Simulation summary

crystal  case  theory  remark  equilibrium trap charge state with EF at Ev of a-ZrO2 [e]  q(EF = E_CBM), a-ZrO2 [e]
Zr-site Al near the a-ZrO2/a-Al2O3 interface  2.7 Å from interface 1 in a-ZrO2, coordinated by 8 O  TASK  one site in one model; shallow levels aren't counted; includes a wider rearrangement of the stack  1  -1
missing O atom near the interface of amorphous ZrO2 with amorphous SiO2  4.1 Å from interface 2 in a-SiO2, coordinated by 2 Si  HSE  one site in one model; shallow levels aren't counted  2  0.00